DFT results

NiAs₂O₆ in P3̄1m
functional: r²SCAN+U
K_0: 175 GPa

Ta35WN18 in Cm, (10-1) surface
functional: r²SCAN
E_surf: 3.11 J/m2

hexagonal GaInO₃
functional: HSE
theoretical minimum direct band gap: 3.54 eV
theoretical energy gap including spin-orbit interaction: 3.31 eV
calculated density: 6.73 g/cm^3
ΔE vs. competing phases: 10 meV/atom
expt.: GaInO3 (β-Ga2O3 type, C2/m): band gap 3.3 eV (approximate)

La₃AsSe₃ in R3c, neutral vacancy on the Se sublattice
functional: r²SCAN
M_tot(with vacancy) − M_tot(pristine): 0.00 μB

KCa2PdSbO6 in C2/c
functional: r²SCAN+rVV10
magnetic moment per atom: 0.00 μB per atom

NaAlSi2N4 in Pc
functional: r²SCAN
calculated density: 3.22 g/cm^3
ΔE vs. competing phases: 103 meV/atom
cohesive energy per atom: 5.36 eV atom⁻¹

HfScP₂ in I4₁/amd
functional: r²SCAN+rVV10
formation energy: -1.59 eV atom⁻¹

Pd₅Sb₃ in C2/c
functional: r²SCAN
magnetic moment per atom: 0.00 μB per atom